Calculated properties

[HSE06 hybrid DFT] (010) ScSbTe₃ surface (Pnma), thickness t = 8.4 Å: VBM depth below vacuum = 5.4 eV
[DFT-LDA] Y2SSe2 (Immm), (010) surface, 8.4 Å film: VBM depth below vacuum = 5.6 eV
[HSE06 hybrid DFT] RbK2NbO4 (I-42m), (100) surface, 8.9 Å film: VBM depth below vacuum = 6.1 eV
[HSE06 hybrid DFT] AlNbO4 (P2/c), (001) surface, 7.3 Å film: VBM depth below vacuum = 7.6 eV